Relaxed structures from a DFT study of RuCp2 adsorbed on bare Ru(10-10)

They can include metastable forms and reference structures, such as a clean host or a free molecule. Learned potentials proposed many of the starting structures, and made any amorphous part.

A slab (C10H10Ru65), relaxed in rev-vdW-DF2 with the first 32 atoms held:
85
Lattice="10.8452 0 0 -5.4226 8.5487 0 0 0 29.1537" pbc="T T F"
Ru 0 1.069 5.027
Ru 2.711 1.069 5.027
Ru 5.423 1.069 5.027
Ru 8.134 1.069 5.027
Ru -2.711 5.343 5.027
Ru 0 5.343 5.027
Ru 2.711 5.343 5.027
Ru 5.423 5.343 5.027
Ru -1.356 3.206 5.81
Ru 1.356 3.206 5.81
Ru 4.066 3.206 5.81
Ru 6.779 3.206 5.81
Ru -4.066 7.48 5.81
Ru -1.356 7.48 5.81
Ru 1.356 7.48 5.81
Ru 4.066 7.48 5.81
Ru 1.356 1.069 7.375
Ru 4.066 1.069 7.375
Ru 6.779 1.069 7.375
Ru 9.49 1.069 7.375
Ru -1.356 5.343 7.375
Ru 1.356 5.343 7.375
Ru 4.066 5.343 7.375
Ru 6.779 5.343 7.375
Ru 0 3.206 8.157
Ru 2.711 3.206 8.157
Ru 5.423 3.206 8.157
Ru 8.134 3.206 8.157
Ru -2.711 7.48 8.157
Ru 0 7.48 8.157
Ru 2.711 7.48 8.157
Ru 5.423 7.48 8.157
Ru -2.686 5.347 9.716
Ru 2.711 5.346 9.738
Ru 5.423 5.35 9.746
Ru -0.008 1.061 9.76
Ru 2.71 1.075 9.754
Ru 5.428 1.056 9.755
Ru 8.137 1.061 9.753
Ru 0.009 5.342 9.761
Ru -1.366 3.206 10.508
Ru 1.356 3.207 10.542
Ru 4.079 3.216 10.515
Ru 6.785 3.212 10.513
Ru -4.055 7.476 10.504
Ru -1.358 7.486 10.531
Ru 1.378 7.481 10.538
Ru 4.066 7.469 10.539
Ru 6.758 1.079 12.049
Ru 9.487 1.093 12.05
Ru 6.787 5.361 12.011
Ru 1.342 1.038 12.07
Ru 4.056 1.08 12.072
Ru -1.349 5.344 12.056
Ru 4.065 5.31 12.082
Ru 1.352 5.356 12.057
Ru 5.408 3.201 12.75
Ru 0.034 3.191 12.774
Ru 2.665 3.192 12.785
Ru 8.12 3.233 12.781
Ru 5.426 7.44 12.839
Ru -2.684 7.475 12.778
Ru -0.04 7.478 12.75
Ru 2.675 7.503 12.919
H 1.34 3.258 14.039
Ru 5.832 5.254 14.376
C 4.363 6.603 14.669
H 8.468 3.385 14.796
C 2.911 6.409 14.813
C 4.614 8.035 14.825
C 8.718 0.121 14.899
H 2.44 5.433 14.915
H 8.562 1.187 15.044
C 2.289 7.676 15.08
C 7.591 3.964 15.186
H -5.336 8.489 15.259
H 1.265 7.851 15.411
H 5.997 2.402 15.52
H -2.299 5.977 15.484
C 6.356 3.416 15.688
C -3.143 5.315 15.666
C 5.715 4.414 16.471
C 6.549 5.589 16.459
H 4.765 4.305 16.988
H 6.34 6.521 16.976

A slab (C10H10Ru65), relaxed in vdW-DF2 with the first 32 atoms held:
85
Lattice="11.1785 0 0 -5.5893 8.8114 0 0 0 30.0498" pbc="T T F"
Ru 0 1.101 5.181
Ru 2.795 1.101 5.181
Ru 5.589 1.101 5.181
Ru 8.384 1.101 5.181
Ru -2.795 5.507 5.181
Ru 0 5.507 5.181
Ru 2.795 5.507 5.181
Ru 5.589 5.507 5.181
Ru -1.398 3.304 5.988
Ru 1.398 3.304 5.988
Ru 4.191 3.304 5.988
Ru 6.987 3.304 5.988
Ru -4.191 7.71 5.988
Ru -1.398 7.71 5.988
Ru 1.398 7.71 5.988
Ru 4.191 7.71 5.988
Ru 1.398 1.101 7.602
Ru 4.191 1.101 7.602
Ru 6.987 1.101 7.602
Ru 9.782 1.101 7.602
Ru -1.398 5.507 7.602
Ru 1.398 5.507 7.602
Ru 4.191 5.507 7.602
Ru 6.987 5.507 7.602
Ru 0 3.304 8.408
Ru 2.795 3.304 8.408
Ru 5.589 3.304 8.408
Ru 8.384 3.304 8.408
Ru -2.795 7.71 8.408
Ru 0 7.71 8.408
Ru 2.795 7.71 8.408
Ru 5.589 7.71 8.408
Ru 5.59 1.094 10.047
Ru -2.774 5.514 10.018
Ru 2.791 5.512 10.034
Ru -0.007 1.089 10.058
Ru 2.79 1.105 10.056
Ru 8.387 1.091 10.056
Ru 0.008 5.503 10.06
Ru 5.592 5.517 10.052
Ru -1.415 3.307 10.821
Ru 4.204 3.321 10.834
Ru 6.992 3.319 10.835
Ru -4.186 7.694 10.839
Ru -1.4 7.716 10.849
Ru 1.408 7.714 10.844
Ru 1.405 3.306 10.865
Ru 4.186 7.692 10.879
Ru 1.376 1.063 12.439
Ru 4.191 1.122 12.447
Ru 6.964 1.107 12.419
Ru 9.793 1.127 12.419
Ru -1.402 5.506 12.439
Ru 1.401 5.533 12.435
Ru 7.001 5.528 12.444
Ru 4.187 5.47 12.475
Ru 5.575 3.307 13.143
Ru 8.405 3.298 13.123
Ru -0.045 7.702 13.132
Ru 0.029 3.306 13.165
Ru 2.75 3.289 13.191
Ru -2.751 7.722 13.167
Ru 2.741 7.749 13.267
Ru 5.596 7.662 13.278
H 1.378 3.318 14.424
Ru 5.879 5.387 14.872
C 4.568 6.947 15.181
C 3.095 6.931 15.305
H 2.524 6.029 15.471
C 4.991 8.307 15.501
H 8.526 3.77 15.624
C 9.406 0.283 15.737
C 2.671 8.265 15.659
H -5.191 8.617 15.781
H 1.672 8.556 15.95
H 9.404 1.334 15.988
H 6.175 2.47 15.982
C 7.626 4.18 16.065
C 6.387 3.488 16.27
C 7.512 5.487 16.636
H -2.894 6.239 16.654
C 5.503 4.361 16.974
C 6.206 5.594 17.199
H 4.502 4.127 17.297
H 5.812 6.453 17.716
